Computed values

We ran r2SCAN + SOC on Ca3AlTi2Si3O14F (P-1) and found that its spin-splitting energy ΔE (VB) is 0.00 meV, its linear-in-k valence-band spin-splitting parameter is 0.00 eV Å, its spin splitting of the conduction band is 0.00 meV and its conduction-band spin-splitting coefficient α is 0.00 eV Å. We ran r2SCAN+U+rVV10 on Rb2VI5Br (Fmm2) and found that its density of states at the Fermi energy including spin-orbit interaction is 0.62 per eV per atom. We ran r2SCAN+rVV10 on C12H12CuN2O6 (Cc) and found that its electron effective mass along [100] is 35 m_0. We ran DFT (r2SCAN) on NH4ZrSnF7 (Pmna) and found that its energy offset between the first and second valence bands is 0.00 eV.